We ran r2SCAN with HSE06 band edges on a Re_Al center in Al1 As1 (remark: spin-orbit coupling matters here, and is left out; less sure for a partly filled d or f shell) and found that its (+1/+2) defect level above the top of the valence band is 0.36 eV, its (+1/+2) defect level below the bottom of the conduction band is 1.73 eV, its (0/+1) defect level above the top of the valence band is 0.84 eV and its (0/+1) defect level below the bottom of the conduction band is 1.25 eV.
When CHF₃ adsorption on clean Ia-3 Y₂O₃(111) (not dissociated, surface concentration 0.52E14 cm-2) is calculated with RPBE-D3//r2SCAN+rVV10 (remark: not checked against measurements), the binding energy to the surface (negative if bound) is -0.49 eV.
When an isolated slab with 8 metal-atom layers built from bulk P42/nmc Hf₀.₅Zr₀.₅O₂ in the (100) orientation (2 H₂O adsorbed on each side of the slab per 37 Å² cell, Hf and Zr on alternating planes, indexed to a 3.6 × 3.6 × 5.2 Å bulk cell) is calculated with one-shot HSE06 on r2SCAN+rVV10 orbitals and geometries (remark: not checked against measurements; the bare film is only metastable; sensitive to the arrangement of H), the IE shift vs. bare film (from bulk Ev, avg. of both faces) is -1.62 eV.
When N2 adsorbed on Ge(100)-(2×1), with one OH and one H on each dimer, and every OH on the same side of the row (coverage 0.78 per nm², intact) is calculated with r2SCAN+rVV10, the surface distortion energy is 0.01 eV, the energy cost of distorting the adsorbate from its free geometry to its adsorbed geometry is 0.00 eV, the interaction energy between the distorted adsorbate and distorted surface is -0.16 eV, the non-local van der Waals contribution to the adsorption energy is -0.08 eV, the ΔZPVE upon adsorption is 0.02 eV and the ω_max of the adsorbate (harmonic) is 2431 cm^-1.
We ran r2SCAN ΔSCF on r2SCAN+rVV10 geometries on a C atom (bonded to 2 H, N and C; C-N 1.46 Å, C-C 1.53 Å; one of 2 alike) of intact adsorbed Hf(NEt2)4 on pristine Mo(110) (surface concentration Γ = 0.65 nm⁻²) (remark: not checked against measurements; the hole is probably overscreened in this small cell; a charge-transfer final state, so the main line may lie higher) and found that its core-level C 1s binding-energy shift (relative to C bonded to 2 H, N and C in gaseous Hf(NEt2)4, a mean over 8 such atoms, after adding the adsorbate-free surface's work function) is 0.13 eV and its final-state (screening) part of the C 1s shift (relative to C bonded to 2 H, N and C in gaseous Hf(NEt2)4, a mean over 8 such atoms, after adding the adsorbate-free surface's work function) is -1.27 eV.
We ran r2SCAN+rVV10 on the band of the bend of SiH bonded to two Ge and Si (the lower in wavenumber of 2 such; one mode per cell) at the reacting site after the step BH3(g) → BH2* + H* (at the two atoms of one dimer (bare Si and bare Si)) on clean Si0.5Ge0.5(001)-2×1 (2.5 nm² cell) (remark: not checked against measurements; the product may have lower forms) and found that its IR intensity per cell with the field normal to the surface is 0.2 km/mol.
When the reaction Si-N + HBr → Si-Br + H-N of one molecule with one Si-N bond in Si₄O₅N₂ with an amorphous structure (one typical 1.73 Å Si–N bond, bonded neighbours: 3 O and 1 N for the target Si, 3 Si for the outgoing N, whose back-bonds lie at 111° and 117° to the bond) is calculated with PBE0-D3(BJ) on r2SCAN+rVV10 geometries (remark: a learned potential made the glass), the calculated Eg(Γ) before the molecule arrives is 6.73 eV and the calculated Eg(Γ) of the cell in the reactant complex is 6.73 eV.
When an O atom (bonded to 4 Hf at 2.11 to 2.36 Å; 2.3 Å from the defect's centre; 5.2 Å into the monoclinic HfO2 from the interface) at an O vacancy (charge +1; spin moment 1 μB; 5.9 Å into the monoclinic HfO2 from the interface) in a stack of m-phase HfO₂(001) on an amorphous SiO₂ layer is calculated with PBEsol ΔSCF on HSE06 geometries (remark: atoms' shifts narrowly missed their lab check; one small model of the interface; the mean of any spin-split line), the O 1s BE shift vs. the same atom without the defect is 0.43 eV.
When a free-standing (010) film of 6 cation layers cut from polar orthorhombic (Pca21) ZrO2 (polar axis c, 2×1 cell, bare, doped with 2 Gd for Zr and 1 O vacancy per 54 Å² cell, dopants in the second cation layer) is calculated with r2SCAN+rVV10 (remark: not checked against measurements; the doped film is only metastable), the average ECN of Gd is 6.9, the mean Gd bond distance is 2.306 Å, the mean Bader charge qB of gadolinium is 2.10 e, the shortest Gd–Gd distance is 5.10 Å, the minimum distance between Gd and the oxygen vacancy is 2.67 Å and the mean change of the bond vectors well away from the dopants is 0.06 Å.
We ran DFT-r2SCAN on an In atom (bonded to 6 O; to 5 O without the defect; 3.83 Å from the defect) at interstitial H (charge -1; as H on metal; nearest metals In at 1.8 Å, In at 1.9 Å, Zn at 2.6 Å, In at 3.2 Å and Zn at 3.5 Å) in amorphous In-Zn oxide (In:Zn = 2:1) (remark: such values missed their lab check, which had only other elements; a learned potential made the glass; usually not the lowest form at this charge) and found that its C_Q (e²qQ/h) of ¹¹⁵In is -122 MHz and its asymmetry parameter η of the electric field gradient tensor is 0.61.
When silicon-doped GaAlAs₂ (P-4m2) with [Si_As] = 1.4×10²¹ cm⁻³ (6.25% of that sublattice) (ordered-alloy model without spin-orbit coupling, periodic arrangement of neutral dopant atoms, undoped bulk r2SCAN cell dimensions) is calculated with HSE06 on r2SCAN geometries (remark: this method missed its lab check), the shift of the absorption onset to higher energy on adding as many holes to the rigid bands of the undoped host is 0.389 eV, the optical effective mass of the undoped host at the same hole concentration in the rigid-band approximation is 0.494 m_e and the unscreened Drude plasma frequency of the pure host with equivalent rigid-band hole doping is 1.95 eV.
When C54 TiSi₂ with Ru substituted on Si sites at the (113) twin boundary (1 solute atom per 0.72 nm², axes chosen with a < b < c) is calculated with DFT-PBEsol (remark: not checked against measurements), the minimum segregation energy over all sites, relative to a substitutional site in bulk TiSi₂ (negative if bound) is -2.25 eV.
We ran RPBE//rev-vdW-DF2 on the reaction AlH2(acac)* → AlH2* + acac* on Al/Cu-terminated θ-CuAl2(101) (acac: acetylacetonate) (remark: this method puts whole depositions too far uphill) and found that its energy of reaction with all species adsorbed separately is 0.07 eV.
When the Ga_Si-Naᵢ complex in α-quartz SiO₂ (charge +1, spin 1/2, about C1 symmetry, nucleus: O with 2 Si at 1.59 to 1.62 Å, 2.61 Å from the atom with the most spin) is calculated with DFT-HSE06 (remark: HSE06, which gave the structure, may spread the hole too far), the ¹⁷O HFC principal value Aii (lowest in magnitude) is 4.02 MHz, the oxygen-17 hyperfine interaction tensor eigenvalue with the middle absolute value is 4.32 MHz, the principal component of A(¹⁷O) with the largest absolute value is -10.8 MHz and the core contribution to the ¹⁷O Fermi contact term is 3.91 MHz.
We ran r2SCAN ΔSCF on r2SCAN+rVV10 geometries on a surface Hf atom (bonded to 6 O, and to S of the adsorbate; 1.3 Å below the adsorbate-free surface's top heavy atom) beside reacted MeSH (split into CH3S (on Hf) and H (on O)) on bare monoclinic-phase HfO₂ (1̄11) substrate (surface concentration Γ = 0.76 nm⁻²) (remark: its lab check passed, but had no case like this; other products may be lower; less sure for a transition metal in a compound) and found that its Hf 4f7/2 core-level shift with respect to the substrate line is -0.12 eV, its initial-state component of the Hf 4f7/2 binding energy shift with respect to the substrate line is -0.08 eV and its final-state (screening) contribution to the Hf 4f7/2 binding energy shift from the substrate line is -0.04 eV.
When the La_Al-Zn_Al complex in corundum (Al₂O₃) (charge 0, spin 1/2, about C1 symmetry, nucleus: O with 4 Al at 1.85 to 1.98 Å, 2.54 Å from the atom with the most spin) is calculated with DFT-HSE06, the a_iso(¹⁷O) is -4.90 MHz, the anisotropic part b of the ¹⁷O hyperfine interaction (A∥ = a_iso + 2b) is -5.80 MHz, the ¹⁷O quadrupole coupling constant is 2.22 MHz, the ηQ is 0.58, the net unpaired spin inside the atomic Voronoi polyhedron is 0.031 electrons and the site-projected net spin of s character (PAW sphere) is 0.001 electrons.
We ran r2SCAN+rVV10 on rock-salt ZnO doped with 16.7 at.% Ca (cation basis) (fully relaxed, single Zn₄₀Ca₈O₄₈ SQS) (remark: not checked against measurements) and found that its a is 4.345 Å.
We ran DFT-r2SCAN on a free-standing wire, 0.44 nm across and running along [101̄0], of Al3 Pd2 (P3̄m1, trigonal) (7 atoms/cell, cell formula Al₄Pd₃) (remark: partly reconstructed from the ideal cut; magnetic here, unlike the bulk, perhaps spuriously) and found that its average change in bond distances from the unrelaxed bulk cut to the optimized geometry is -2.2 % and its maximum transverse internuclear separation d_max in the wire is 3.4 Å.
We ran r2SCAN+rVV10 on a top Al atom (originally bonded to 3 N and 3 F) carrying 2 OCH3 (the surface has 2 F fewer) on AlN(0001), with three F for every four top Al atoms (1.33 nm² cell) (remark: a state may be metastable; the polar slab has an unscreened field) and found that its Bader net atomic charge (NAC) of Al is 2.52 e, its Q_Bader(ligands, total) is -1.72 e, its Δz(Al), outward positive is -0.15 Å, its d_min(Al–surface) is 1.85 Å and its remaining surface coordination of the Al atom, ligands excluded is 3.
We ran DFT-HSE06 on an O vacancy with added F near the interface of amorphous Al2O3 on amorphous SiO2 (0.5 Å into the amorphous SiO2 from interface 1) (remark: one site in one model; includes a wider rearrangement of the stack; this method missed its lab check) and found that its E(+1/-1) − EV, with EV of amorphous Al₂O₃ is 4.23 eV.
When the abstraction InF₃(g) + GeH₃(g) → InF₂(g) + GeH₃F(g) is calculated with ωB97X-D3(BJ), the Hirshfeld partial charge on the In atom of the first product is 0.71 e, the length of the new germanium–fluorine bond in the second reaction product is 1.75 Å, the Mayer bond order of the new Ge-F bond in the second product is 0.92 and the Hirshfeld charge at the Ge center of the second product is 0.41 e.
We ran DFT-HSE06 on an O vacancy near the interface of amorphous SiO2 on β-Ga2O3(-201) (3.8 Å into the β-Ga2O3 from interface 2, at a site bonded to 3 Ga) (remark: one site in one model; this method missed its lab check) and found that its ε(+2/0) − E_VBM(β-Ga₂O₃) is 2.69 eV, its transition level below conduction band of β-Ga2O3 (+2/0) is 1.51 eV, its E(+2/0) − EV, with EV of amorphous SiO₂ is 3.08 eV and its E_CBM(a-SiO₂) − ε(+2/0) is 4.40 eV.
When an ordered monolayer of the thiol C12H26S (R-SH → RS* + ½ H2, R = dodecyl) on clean (110) facet of RuAl (3.19 molecules/nm², 2 per cell) is calculated with rev-vdW-DF2 (remark: this kind of calculation missed its lab check; r2SCAN+rVV10's magnetism here may be an artefact), the SAM thickness (uncoated surface's top atom to molecules' top atom, H atoms excluded) is 10.8 Å.
We ran rev-vdW-DF2 on an ordered monolayer of the amine C6H7N (R-NH2 → RNH2*, R = phenyl) on clean (110) facet of RuO₂ (2.55 molecules/nm², 1 per cell) (remark: this kind of calculation missed its lab check; r2SCAN+rVV10's magnetism here may be an artefact; without spin, though the layer may be magnetic) and found that its SAM thickness (uncoated surface's top atom to molecules' top atom, H atoms excluded) is 3.1 Å.
When gaseous Pd(CO)3 (name: tricarbonylpalladium) is calculated with G0W0@ωB97X-D3(BJ)//ωB97X-D3(BJ) (remark: not checked against measurements), the binding energy of occupied level 1 counted down from the HOMO, degenerate levels counted once is 9.1 eV, the binding energy of occupied level 2 counted down from the HOMO, degenerate levels counted once is 9.4 eV, the binding energy of occupied level 3 counted down from the HOMO, degenerate levels counted once is 10.1 eV, the binding energy of occupied level 4 counted down from the HOMO, degenerate levels counted once is 15.5 eV, the binding energy of occupied level 5 counted down from the HOMO, degenerate levels counted once is 16.3 eV and the binding energy of occupied level 6 counted down from the HOMO, degenerate levels counted once is 19.4 eV.
We ran RPBE on r2SCAN geometries on a Hf_Ir center in Ir1 Si1 (Pnma, orthorhombic) (Δμi ≤ 0 and vacancy E_f ≥ 0 as the only bounds on the rich limits, no limits from other compounds) (remark: not checked against measurements) and found that its solution energy of Hf under Ir-rich conditions, relative to bulk Hf is 0.33 eV and its solution energy of Hf under Si-rich conditions, relative to bulk Hf is -1.00 eV.
When vacancy-assisted diffusion of substitutional Zn on Ta sites in Ta (Im3̄m, cubic) (path: the lowest for long-range travel) is calculated with DFT-r2SCAN, the migration energy is 0.94 eV.
When SiHCl3 adsorbed on Si-terminated CoSi2(111) precovered with 4.0 (Cp) per nm² (1.49 nm² cell) is calculated with rev-vdW-DF2 (remark: this method missed its lab check on clean surfaces; the layer has a lower arrangement that the search missed), the ΔE_ads (negative for stable adsorption) is -0.44 eV.
We ran r2SCAN+rVV10//rev-vdW-DF2 on Al(CH₃)₂Cl₂ adsorbed on Al-terminated D023-ZrAl₃(110) (remark: the same calculation in rev-vdW-DF2 missed its lab check) and found that its ΔE_form (ref. Al(s), CH₄(g), HCl(g), H₂(g)) is -2.82 eV.
When a bilayer of MoSiGeN4 (N-Si-N-Mo-N-Ge-N from the bottom) on MoSi2N4 in AbBcBbA AcCbCcA stacking (bottom-up stacking notation, uppercase anions, strained into a commensurate 1×1 cell) is calculated with HSE06-D3(BJ) on r2SCAN+rVV10 geometries (remark: not checked against measurements; sensitive to the layer spacing, which this method didn't relax), the relative stacking energy, referenced to AbBcBbA BaAcAaB is 119.66 meV per unit cell.
When a B atom (bonded to 3 Cl, and to N of the surface) of intact adsorbed BCl3 on TiN(111) with a complete NH monolayer at the would-be N positions (surface concentration Γ = 1.08 nm⁻²) is calculated with r2SCAN ΔSCF on r2SCAN+rVV10 geometries (remark: not checked against measurements; an idealized termination), the B 1s BE shift from B with 3 bonded Cl neighbors in BCl₃ vapor (WF of the adsorbate-free surface added) is -5.06 eV, the B 1s binding-energy shift excluding final-state relaxation, with the pre-adsorption surface work function added (reference: B bonded to 3 Cl in gas-phase BCl₃) is -2.85 eV and the final-state (FS) term of the B 1s CLS (ref. B bound to 3 Cl in BCl₃ gas, adsorbate-free surface WF added) is -2.21 eV.
When the reaction 1/2 S2(g) → S(surface) on Rh(111) + 8.0 S/nm² (adsorbed on the bare surface) (0.75 nm² surface cell) is calculated with RPBE//r2SCAN+rVV10 (remark: r2SCAN+rVV10 missed its lab check; r2SCAN+rVV10's magnetism here may be an artefact), the mean reaction energy between zero coverage and this coverage is -1.93 eV and the avg. reaction energy, initial coverage 5.4 nm⁻², final coverage as stated is -0.88 eV.